{"formula": "LiCaMg intermetallic", "sg": "Cmcm, no. 63", "xc": "r2SCAN", "volume [Å^3/atom]": 27.9}
{"formula": "Cs2Ni3S4", "sg": "Fmmm", "xc": "PBE", "formation energy [eV/atom]": -0.76}
{"formula": "Ac2SbI3", "sg": "Pc, no. 7", "xc": "HSE06", "theoretical minimum direct band gap [eV]": 1.51}
{"formula": "Mn5AlTe8", "sg": "P3m1", "xc": "HSE06", "theoretical electronic band gap [eV]": 0.00}